First-principles data

| Crystal | Space group | System | Functional | Formation energy [eV/atom] |
|---|---|---|---|---|
| orthorhombic MgSc₅Si | Cmcm, No. 63 | - | r2SCAN | -0.3 |
| trigonal MoNi₃O₆ | P3̄m1, No. 164 | - | r2SCAN+U | -1.4 |
| orthorhombic K₂Si₄Sr | Ima2, No. 46 | - | r2SCAN | -0.2 |
| tetragonal Fe₄Ni₃PtSi₁₆ | I4/mmm, No. 139 | - | r2SCAN | -0.3 |
| SnC2 | P-3m1 | no spin | r2SCAN | 0.1 |
| triclinic BiO₅Ru | P1̄, No. 2 | - | r2SCAN+rVV10 | -1.0 |
| monoclinic Cu₁₆Fe₆O₁₇ | C2, No. 5 | - | HSE06 | -0.9 |
| cubic CrGe (chromium monogermanide) | P2₁3, No. 198 | - | r2SCAN | 0.1 |